Within r2SCAN meta-GGA, a (103)-oriented tetragonal BaPdGa2Ge surface (No. 107) is found to have a r2SCAN-calculated energy of nondissociative adsorption of H2O of -0.78 eV. hexagonal Ho3GeSi4 (No. 190) was studied in r2SCAN meta-GGA (remark: 4f moments left out), where its magnetization M equals 0.00 Bohr magnetons per atom. inverse trirutile Cr2WO6 (No. 136) was studied in HSE06 hybrid DFT, where its E_form equals -2.25 eV per atom. a (110)-oriented orthorhombic Cu5Au3 surface (No. 65) was studied in RPBE, where its E_vac − EF equals 4.56 eV. tetragonal Tm3UPt12 (No. 123) was studied in r2SCAN meta-GGA, where its average volume per atom equals 16.9 A^3/atom. orthorhombic Sc2Ti3Ge4 (No. 62) was studied in r2SCAN meta-GGA, where its average volume per atom equals 17.3 A^3/atom. Within r2SCAN+rVV10, a (0001)-oriented rhombohedral Sr7Nb6O21 surface (No. 148) is found to have an E_vac − EF of 2.40 eV. orthorhombic MgTi3O (No. 63) was studied in r2SCAN meta-GGA, where its bulk modulus B0 equals 112 GPa. The (01-3) surface of Ti4Nb3Mo2 (P-1) was studied in r2SCAN meta-GGA, where its surface energy σ equals 2.23 J m-2. a (331)-oriented half-Heusler ZrRhSb surface was studied in r2SCAN meta-GGA (remark: may be polar), where its surface energy σ equals 1.88 J m-2. Within r2SCAN meta-GGA, orthorhombic CdP2 is found to have an E_form of -0.20 eV per atom. Within r2SCAN meta-GGA, orthorhombic Lu2TiO5 (No. 40) is found to have an average volume per atom of 13.9 A^3/atom.